optB88-vdW predicts that PdCoO₂ delafossite (pressure: 6 GPa) has a density of states N(E) averaged over approximately EF ± 0.2 eV of 0.172 states/eV per atom and a Fermi velocity averaged over the Fermi surface of 4.927 10⁵ m/s.

WC predicts that a nanosheet of MoReS₄ (strained +3% along both in-plane axes) has a density of states N(E) averaged over approximately EF ± 0.2 eV of 0.572 states/eV per atom.

PBE gives CrNiAs2Se6 (C2) a density of states N(E) averaged over approximately EF ± 0.2 eV of 0.271 states/eV per atom, a near-EF spin polarization of -12.81 % and a largest on-site spin moment of 2.464 Bohr magnetons.

LDA predicts that ZrVS4 (P-6m2) (-0.5% biaxial strain in the (0001) plane) has a density of states N(E) averaged over approximately EF ± 0.2 eV of 0.477 states/eV per atom, a near-EF spin polarization of -38.91 % and a largest on-site spin moment of 0.474 Bohr magnetons.

PBEsol gives ordered Zr₀.₄Ti₀.₆N (I4/mmm, #139) a density of states N(E) averaged over approximately EF ± 0.2 eV of 0.415 states/eV per atom.

PBEsol gives Cu3Au-type ZnPt₃ (same cell size and shape as MnPt₃) a density of states N(E) averaged over approximately EF ± 0.2 eV of 0.846 states/eV per atom, a Fermi velocity averaged over the Fermi surface of 4.494 10⁵ m/s, a direction-averaged ωp of 6.481 eV and a bulk resistivity × MFP, directional mean of 6.717 10⁻¹⁶ Ω m².

PBE+D3(BJ) predicts that VHfTaSe₆ (P3m1, #156) (ε_biax = +1.5% in the (0001) plane) has a density of states N(E) averaged over approximately EF ± 0.2 eV of 0.459 states/eV per atom, a near-EF spin polarization of 39.21 %, a largest on-site spin moment of 1.230 Bohr magnetons, an energy relative to the unstrained structure of 3.953 meV per atom and a mean in-plane stress (negative in compression) of 1.960 GPa.

PBE predicts that HfTaSi4 (F222) has a density of states N(E) averaged over approximately EF ± 0.2 eV of 0.230 states/eV per atom.

PBE gives nickel subsulphide (R32, #155) a density of states N(E) averaged over approximately EF ± 0.2 eV of 0.424 states/eV per atom, a direction-averaged ωp of 3.005 eV, a Drude plasma frequency for light polarized in the basal plane of 2.960 eV, an ωp ∥ c of 3.094 eV, a bulk resistivity × MFP, directional mean of 19.26 10⁻¹⁶ Ω m² and a basal-plane ρλ of 19.66 10⁻¹⁶ Ω m².

PBE predicts that RbLaBi (I4/mmm, #139) has a density of states N(E) averaged over approximately EF ± 0.2 eV of 0.634 states/eV per atom.

WC predicts that Mo3Al (Fm-3m) (on the lattice of Cu3Al) has a density of states N(E) averaged over approximately EF ± 0.2 eV of 0.592 states/eV per atom and a Fermi velocity averaged over the Fermi surface of 5.581 10⁵ m/s.

r2SCAN predicts that ScBi₂FeO₆ (C2/m, #12) (same cell size and shape as RuBi₂FeO₆) has a density of states N(E) averaged over approximately EF ± 0.2 eV of 0.315 states/eV per atom, a near-EF spin polarization of -66.92 % and a largest on-site spin moment of 2.400 Bohr magnetons.

WC gives FeCo₂ (P6̄m2, #187) a density of states N(E) averaged over approximately EF ± 0.2 eV of 1.645 states/eV per atom, a near-EF spin polarization of 20.05 % and a largest on-site spin moment of 1.594 Bohr magnetons.

PBE predicts that Ti4C3 (R-3m) has a density of states N(E) averaged over approximately EF ± 0.2 eV of 0.777 states/eV per atom.

PBEsol gives B2 cobalt aluminide a density of states N(E) averaged over approximately EF ± 0.2 eV of 0.417 states/eV per atom and a Fermi velocity averaged over the Fermi surface of 3.268 10⁵ m/s.

LDA+SOC predicts that zirconium mononitride (P6₃/mmc, #194) (uniaxial [0001] strain of +1%) has a density of states N(E) averaged over approximately EF ± 0.2 eV of 0.406 states/eV per atom and a Fermi velocity averaged over the Fermi surface of 4.477 10⁵ m/s.

r2SCAN predicts that Be3InPAs2 (P-6m2) has a density of states N(E) averaged over approximately EF ± 0.2 eV of 0.286 states/eV per atom.

PBEsol gives CsLaSi4 (Pmmm) a density of states N(E) averaged over approximately EF ± 0.2 eV of 0.315 states/eV per atom.

WC gives a nanosheet of TiSnS₂Se₂ a density of states N(E) averaged over approximately EF ± 0.2 eV of 0.170 states/eV per atom.

PBEsol gives LiZn₃B (P6/mmm, #191) (pressure: 6 GPa) (remark: doubtful) a density of states N(E) averaged over approximately EF ± 0.2 eV of 0.236 states/eV per atom.

PBE+D3 gives rhombohedral antimony (R3̄m, #166) (under biaxial strain of +2.4% in the (0001) plane, other dimensions fixed) (remark: doubtful: the k-mesh, or the interpolation on it, may be too coarse) a density of states N(E) averaged over approximately EF ± 0.2 eV of 0.058 states/eV per atom.

PBEsol predicts that FeMn₃PtNi₃ (P4̄m2, #115) has a density of states N(E) averaged over approximately EF ± 0.2 eV of 1.022 states/eV per atom, a near-EF spin polarization of 17.18 % and a largest on-site spin moment of 3.120 Bohr magnetons.

PBEsol predicts that face-centered cubic niobium metal has a density of states N(E) averaged over approximately EF ± 0.2 eV of 1.464 states/eV per atom and a Fermi velocity averaged over the Fermi surface of 5.258 10⁵ m/s.

PBEsol predicts that TaZrSe₃Te (P3m1, #156) (same cell size and shape as TaMoSe₃Te) has a density of states N(E) averaged over approximately EF ± 0.2 eV of 0.741 states/eV per atom.

PBE predicts that a nanosheet of SnSeTe (same cell size and shape as WSeTe) (remark: doubtful) has a density of states N(E) averaged over approximately EF ± 0.2 eV of 0.479 states/eV per atom.

PBE gives FePt2 (P-3m1) a density of states N(E) averaged over approximately EF ± 0.2 eV of 0.769 states/eV per atom, a Fermi velocity averaged over the Fermi surface of 5.014 10⁵ m/s, a near-EF spin polarization of -37.12 % and a largest on-site spin moment of 3.072 Bohr magnetons.

PBEsol gives Fe2Co3PtNi2 (Pmmm) (-1% biaxial strain in the (001) plane) a density of states N(E) averaged over approximately EF ± 0.2 eV of 0.827 states/eV per atom, a near-EF spin polarization of -52.37 %, a largest on-site spin moment of 2.765 Bohr magnetons, an energy relative to the unstrained structure of 2.083 meV per atom and a mean in-plane stress (negative in compression) of -2.769 GPa.

LDA gives CsCl-type VRu a density of states N(E) averaged over approximately EF ± 0.2 eV of 1.493 states/eV per atom, a Fermi velocity averaged over the Fermi surface of 3.237 10⁵ m/s, a polycrystalline shear modulus in the Voigt-Reuss-Hill approximation of 86.85 GPa, a VRH Young's modulus of 237.0 GPa, a stiffness matrix element C11 of 371.5 GPa and a stiffness matrix element C12 of 250.3 GPa.

r²SCAN+rVV10 gives CoNiCu (C2) a density of states N(E) averaged over approximately EF ± 0.2 eV of 0.900 states/eV per atom, a near-EF spin polarization of -67.87 % and a largest on-site spin moment of 1.962 Bohr magnetons.

LDA gives elemental silver (remark: doubtful) a density of states N(E) averaged over approximately EF ± 0.2 eV of 0.257 states/eV per atom.

LDA gives lanthanum monoselenide (Fm3̄m, #225) (same cell size and shape as LaTe) a density of states N(E) averaged over approximately EF ± 0.2 eV of 0.881 states/eV per atom and a Fermi velocity averaged over the Fermi surface of 4.829 10⁵ m/s.

PBEsol gives MnFePtCo (P4mm, #99) (uniaxial [001] strain of -3%) a density of states N(E) averaged over approximately EF ± 0.2 eV of 0.737 states/eV per atom and a largest on-site spin moment of 3.412 Bohr magnetons.